Computed values

formula & symmetry & functional & remark & ratio of the best direction's lattice thermal conductivity to the worst's at 600 K by the Boltzmann equation in r2SCAN+U & lattice thermal conductivity in its worst direction at 600 K by the Boltzmann equation in r2SCAN+U [W/(m K)] & mean lattice thermal conductivity in r2SCAN+U at 600 K [W/(m K)] \\
\hline
CmVO4 & I41/a, tetragonal & Boltzmann equation in r2SCAN+U & without scattering by spins & 1.24 & 2.67 & 3.09 \\